Calculated properties

When Ca2PF in Pmmn is calculated with HSE, the κ_L along a at 300 K (HSE06, BTE) is 5.62 W/m·K, the HSE06 phonon thermal conductivity in the b direction at 300 K from Boltzmann transport theory is 7.04 W/m·K, the phonon thermal conductivity along c at 300 K from Boltzmann transport calculations with the HSE06 hybrid functional is 4.88 W/m·K, the Λ at κ_cum/κ_L = 0.5 (HSE06 phonon BTE, 300 K) is 14.6 nm, the HSE06-BTE average κ_lat at 300 K with no isotope scattering is 5.91 W/m·K and the proportion of heat-carrying phonon scattering due to 4-phonon interactions at 300 K (Peierls-Boltzmann equation, HSE06 hybrid functional) is 12.7 %. We ran r²SCAN on η-Hf3N2 in R-3m and found that its smallest principal value of the phonon-limited resistivity tensor at 300 K is 20.24 μΩ cm. When NbSe5 in Cmcm is calculated with r2SCAN, from the optical spectrum, the intraband plasma energy ħω_p is 3.41 eV. When zincblende mercuric telluride (temperature: 300) is calculated with Boltzmann equation in r2SCAN, the r2SCAN BTE mode-averaged phonon linewidth normalized by frequency at 300 K is 8.28 %. When NbRuB in Pmma is calculated with r²SCAN, the E_f is -0.63 eV/atom. When the (11-2) facet of tungsten(IV) chloride (WCl4) in C2/m is calculated with r2SCAN+rVV10, the γ_surf is 0.25 J/m^2. We ran r²SCAN on Y4Al4O11 in P1 and found that its largest principal value of the r2SCAN BTE lattice thermal conductivity tensor at 300 K is 10.43 W/m·K. We ran Ziman's formula (on r2SCAN's electron-phonon coupling, with PBEsol's spin-orbit correction) on Sn3Te4 in R-3m (spin-orbit: if heavy) and found that its (1/ρ)(dρ/dT) of the phonon-limited resistivity at 300 K in r2SCAN with any SOC correction is 0.340 % per K.